Simulation summary

Q: What does rev-vdW-DF2 give for the (110) surface of TiWGe2Si2 in F222 (6.2 Å film) (remark: doubtful: it includes the strain energy of another functional's geometry)?
A: The surface energy σ is 2.02 J m-2.

Task: estimate the DFT-PBE result for a neutral Ir vacancy (site 2 of 2) in Ir2PtNiSi4 in Pm (32-atom cell).
Answer: mean radial displacement of the defect's first coordination shell (positive outward) -0.054 Å and maximum host-atom displacement Δr_max 0.125 Å